Computed values

| crystal | case | functional | remark | result |
|---|---|---|---|---|
| regular O atom (as a self-trapping site) near the interface of amorphous HfO2 on amorphous In3GaZn2O8 | 1.3 Å into the amorphous In3GaZn2O8 from interface 1, at a site bonded to 1 Hf + 2 In | HISS | one site in one model; shallow levels aren't counted | stable charge with the Fermi level at the VBM of amorphous In3GaZn2O8 2 e; stable charge with the Fermi level at the CBM of amorphous In3GaZn2O8 0.00 e |
| amorphous phase of In-Ga-Zn-O with 1:2:1 cation stoichiometry | O atom (neighbours Ga at 1.83 Å (which has 5 O), Ga at 1.92 Å (5 O), In at 2.27 Å (6 O), In at 2.50 Å (6 O)), defect-free, quenched sample 7, 1 eV broadening, energy scale calibrated to ZnO's measured peak | r²SCAN with a full core hole | not checked against measurements; a learned potential made the glass | peak cross-section of the O K-edge absorption (1st of 4 peaks) 1.20 Mb; peak cross-section of the O K-edge absorption (2nd of 4 peaks) 0.69 Mb; peak cross-section of the O K-edge absorption (3rd of 4 peaks) 0.81 Mb; peak cross-section of the O K-edge absorption (4th of 4 peaks) 0.70 Mb |
| monoclinic (P21/c) HfO2 with Ti on 12.5% of the cation sites | clamped to the polar phase's (001) plane at -2% biaxial strain, in its own lowest orientation, one quasi-random Hf28Ti4O64 cell | DFT-LDA | not checked against measurements | energy relative to the polar Pca21 film -49.5 meV per formula unit |
| aqueous [CrO2(C2O4)(H2O)] | distorted trigonal bipyramidal, singlet, ligand bound by 2 carboxyl O; ligand, in any protonation state: oxalate | ωB97M-V/SMD//B3LYP-D4 with no outer waters | - | lowest Wiberg bond order from Cr to the ligand's carboxyl O 0.50; highest Wiberg bond order from Cr to the ligand's carboxyl O 0.57; lowest Wiberg bond order from Cr to oxo 1.93; highest Wiberg bond order from Cr to oxo 1.94; Wiberg bond order from Cr to water 0.33 |